Calculated properties

Crystal & Space group & Case & Functional & Remark & Result \\
\hline
ordered MgZr$_{0.5}$Ti$_{0.5}$ (110) & P4mm & 4.2-Å-thick slab & PBEsol & - & density of states within about 0.2 eV of the Fermi energy 1.213 states/eV per atom \\
Pt2Ni3CuAl6 & Cm & - & OFR2 & - & density of states within about 0.4 eV of the Fermi energy 0.315 states/eV per atom \\
NiMn$_2$Cr & Fm$\bar{3}$m & - & PBEsol & doubtful & elastic modulus C$_{12}$ 170.8 GPa; elastic modulus C$_{44}$ 121.1 GPa; highest spin magnetic moment among all atomic sites 2.388 μ_B; Poisson's ratio ν$_H$ in the Hill approximation 0.362 \\
W$_3$Ti$_2$Hf$_3$C$_4$ & P3m1 & neutral $\mathrm{C_{i}}$, 48-atom supercell & r²SCAN & - & maximum host-atom displacement 0.158 Å \\